r²SCAN run on PbSi3 (C2/m, No. 12) finished: electronic DOS in a window of about ±0.4 eV centered on the Fermi energy = 0.108 states/eV per atom
HSE06 run on YCoSi (P4/nmm, No. 129) (remark: doubtful: it relaxed to a cell whose proportions differ from the given one's by over 8%) finished: computed band gap Eg = 0.0 eV
HSE06 run on Cd2ZnO3 (Cc, No. 9) finished: mean atomic volume = 15 Å³ per atom
r²SCAN run on Cu2CdSnSTe3 (Cm), at 1 GPa finished: mean atomic volume = 27 Å³ per atom
BLYP+SOC run on AcSCl (F-43m, No. 216), under biaxial strain of +1% in the (111) plane finished: strain energy = 1.145 meV atom⁻¹, half-trace of the in-plane stress tensor (compression negative) = 0.590 GPa
r2SCAN+rVV10 run on CsBeAs (C2/m) finished: formation energy = -0.6 eV per atom
PBEsol run on LaAgCuIn3 (P-6m2, No. 187) finished: second-order elastic constant C33 = 139.6 GPa, second-order elastic constant C44 = 40.03 GPa, polarization-averaged intraband plasma energy = 4.448 eV, ħω_p,ab = 4.516 eV, Drude plasma energy ħω_p along the c axis = 4.308 eV, directionally averaged resistivity–mean free path product = 17.56 10⁻¹⁶ Ω m²
HSE06 run on ZrTiAg (I4mm, No. 107), [100] axis strained uniaxially by -1% finished: computed band gap Eg = 0.0 eV